Simulation summary

| Crystal | Symmetry | System | Method | Remark | ΔE relative to the Pmma ordered structure (67% unlike pairs) [meV per atom] |
|---|---|---|---|---|---|
| WMoO6 | Pmma | Pmma order with 33% unlike pairs | DFT-PBE | doubtful: it includes the strain energy of another functional's geometry | -0.631 |